BiSbTe3 (#10), germanium at the bismuth position (Ge_Bi), atomically ordered alloy
functional: r2SCAN+rVV10
germanium Bader net charge at a total defect charge of -1: 0.43 e

Zn4SeS3 (P-43m), Ge on S's site, an ordered alloy
functional: r2SCAN meta-GGA
remark: this charge state isn't settled
germanium Bader net charge at a total defect charge of +1: -0.13 e